First-principles data

[DFT (PBEsol)] InBNSb (P3m1), substitutional Si impurity at the Sb site, 1 in every 9, with -1.2% equibiaxial strain parallel to (0001) in the ordered crystal's frame: electronic DOS in a window of about ±0.4 eV centered on the Fermi energy = 0.137 states/eV per atom